First-principles data

Compound	System	Method	Remark	Result
SiO2 layer on the 4H-SiC(11-20) surface	C atom (bonded to 1 C at 1.58 Å and 3 Si at 1.89 to 1.96 Å; 1.7 Å from the defect's centre; 3.7 Å into the 4H-SiC from the interface) at a Si vacancy (charge -1; spin moment 1 μB; 2.2 Å into the 4H-SiC from the interface) in a stack	PBEsol ΔSCF on HSE06 geometries	atoms' shifts narrowly missed their lab check; one small model of the interface; the mean of any spin-split line; includes a wider rearrangement of the stack; atoms move off their sites	C 1s CLS vs. the mean BE inside defect-free 4H-SiC 0.45 eV
clean GaAs(110) surface	C atom (bonded to O and 2 C; one of 2 alike) of intact adsorbed acetylacetone (enol), coverage 0.74 per nm²	r²SCAN ΔSCF on r²SCAN+rVV10 geometries	not checked against measurements; less sure, as electrons probably drifted into a level that the hole pulls down	C 1s XPS chemical shift vs. C bonded to O and 2 C in gaseous acetylacetone, C–O 1.25 Å, C–C 1.43–1.50 Å -0.98 eV; final-state (screening) part of the C 1s shift (relative to C bonded to O and 2 C in gaseous Hacac, C-O 1.25 Å, C-C 1.43 to 1.50 Å) -2.65 eV